Computed values

formula & space group & functional & width of hyperbolic range [eV] & mean interband ε2 from 800 to 2500 nm \\
\hline
MgAl & P4/mmm, tetragonal & DFT-r2SCAN & 0.00 & 18 \\